Computed values

Task: estimate the r2SCAN+rVV10 result for the reaction B-N + NH3 → B-NH2 + H-N of one molecule with one B-N bond in amorphous BN with sp² bonding (in the product state for one representative 1.46 Å B–N bond, attacked B initially coordinated by 3 N, leaving N by 3 B at 106° and 128° to that bond) (remark: the glass is a bond-switching model; other bonds change too).
Answer: distance from the attacked B to the leaving N 3.60 Å, distance from the attacked B to the molecule's N 1.44 Å, distance from the molecule's N to the transferred H 4.52 Å and distance from the leaving N to the transferred H 1.02 Å

Q: What does r2SCAN+rVV10 give for the reaction B-N + H2 → B-H + H-N of one molecule with one B-N bond in amorphous SiBCN (hydrogen content 8 at.%, cell composition Si₂₈B₂₄N₅₄C₈H₁₀) (at one 1.46 Å bond picked for a low transition state, with the attacked B bonded to 1 N and 2 C, and the leaving N to 1 B and 2 Si at angles of 98° and 130° to the bond, in the product) (remark: the glass is a bond-switching model; the attacked bond doesn't fully break)?
A: The distance from the attacked B to the leaving N is 1.62 Å, the distance from the attacked B to the molecule's attacking H is 1.20 Å, the distance from the molecule's attacking H to the transferred H is 2.43 Å and the distance from the leaving N to the transferred H is 1.03 Å.